Simulation summary

crystal	space group	system	method	remark	result
Li2CoCrO4	No. 74	-	r²SCAN+U	-	magnetization M 0.00 Bohr magnetons per atom
NaBaAsO4	No. 156	-	HSE	-	calculated lowest direct bandgap 5.59 eV
FeCoNiP	I-4	-	r²SCAN	-	volumetric mass density 7.78 g/cm³; E_compound − E_competing phases 61 meV per atom; cohesive energy 4.71 eV atom⁻¹; density of states at the Fermi level 0.41 per eV per atom
CuFeO(AsO4)	No. 62	-	r²SCAN	-	magnetization M 0.00 Bohr magnetons per atom
ScFe2Ga	No. 139	-	r²SCAN	-	atomic volume 14.8 Å^3/atom
Na2MnCl4	Fd-3m	-	GGA-PBE	-	calculated lowest direct bandgap 2.99 eV
Ni6ZnSn	P-6m2	-	r²SCAN	-	G 69.8 GPa; modulus of elasticity in tension 186 GPa
Cs3Zr2Cl9	P63/mmc	-	r²SCAN+rVV10	-	atomic volume 29.5 Å^3/atom
K7Pb8	R-3m	-	r²SCAN	-	volumetric mass density 5.17 g/cm³; E_compound − E_competing phases 41 meV per atom; cohesive energy 2.21 eV atom⁻¹; density of states at the Fermi level 0.36 per eV per atom
SrNi2P4	I4/mmm	-	r²SCAN	-	heat of formation -0.73 eV atom⁻¹
Mn2Fe6O11	C2/m	-	r²SCAN+rVV10	-	magnetization M 0.00 Bohr magnetons per atom
CsTmO2	No. 166	-	r²SCAN	-	atomic volume 17.8 Å^3/atom
Mn4SbTe3	P63/mmc	-	r²SCAN	-	volumetric mass density 6.38 g/cm³; cohesive energy 3.19 eV atom⁻¹; density of states at the Fermi level 0.37 per eV per atom
LaCuSi	No. 194	-	GGA-PBEsol	-	magnetization M 0.00 Bohr magnetons per atom
Rb2PdCl4	No. 139	-	r²SCAN+rVV10	-	maximum on-site magnetic moment 0.12 μ_B; magnetization 0.01 T; absolute value of the spin polarization at EF 11 %
trirutile-type Li2MoF6	No. 136	-	a test of r²SCAN+U's magnetic order (no splitting calculated)	-	HSE06-calculated average altermagnetic (AM) splitting of opposite-spin bands 0.000 eV
LuCuS2	Pnma	gap: HSE06, wavelength: 589, thickness: 500	r²SCAN+rVV10 with independent particles and HSE06's gap, where absorption reaches 1 per μm	by direct transitions alone, 0.36 eV above the indirect gap	photon energy at which the absorption coefficient reaches 1 μm⁻¹ 3.03 eV
KNi4Be2As2	No. 123	-	anisotropic Eliashberg theory in PBEsol	-	anisotropic Eliashberg Tc 0.0 K
Eu2HfO4	No. 64	-	r²SCAN	-	atomic volume 14.9 Å^3/atom
CaRu2Ge2	No. 129	-	r²SCAN	-	magnetization M 0.00 Bohr magnetons per atom
CsLiSnAs2	No. 119	-	r²SCAN+rVV10	-	calculated bandgap 0.44 eV
MnW2Cl8	No. 10	-	r²SCAN+U+rVV10	-	maximum on-site magnetic moment 4.45 μ_B; magnetization 0.00 T; energy gain of the FM state over the most stable alternative spin configuration -30 meV per magnetic atom
NiGeO3	No. 161	-	r²SCAN+U	-	magnetization M 0.00 Bohr magnetons per atom
Cs2NaWCl6	No. 225	transition: Néel	r²SCAN linear response, mean field	-	Néel temperature in the mean-field approximation (linear response) 14 K